| crystal | system | method | remark | result |
|---|---|---|---|---|
| a free-standing (001) film of 6 cation layers cut from tetragonal (P42/nmc) ZrO2 | indexed on a 3.6 × 3.6 × 5.2 Å cell, with 2 × (O replaced by NH) on each face per 26 Å² cell | r2SCAN+rVV10 | not checked against measurements; sensitive to the arrangement of H; the k-mesh can miss a band edge | ionisation energy I (mean of top and bottom faces) 5.23 eV; χ (mean of both faces) 2.14 eV; calculated band gap E_g (counting any surface states) 3.09 eV |
| unsupported 6-cation-layer HfO2 (100) slab cleaved from the cubic Fm-3m phase | bare surfaces, constrained to its original symmetry | HSE06 on r2SCAN+rVV10 geometries | not checked against measurements; keeps its phase only while its symmetry is held; the k-mesh can miss a band edge | ionisation energy I (mean of top and bottom faces) 7.60 eV; χ (mean of both faces) 4.04 eV; calculated band gap E_g (counting any surface states) 3.57 eV |
| free-standing (011) slab of polar orthorhombic (Pca21) Hf0.5Zr0.5O2 with 6 cation layers | bare faces, alternately stacked Hf and Zr planes, polar direction parallel to c | one-shot HSE06 on r2SCAN+rVV10 orbitals and geometries | this method missed its lab check; it may have no barrier to the lower form; only metastable; the k-mesh can miss a band edge | depth of the bulk valence band maximum below the vacuum level of the positive polar face 7.30 eV; ionization energy from the bulk VBM at the negative polar surface 7.98 eV |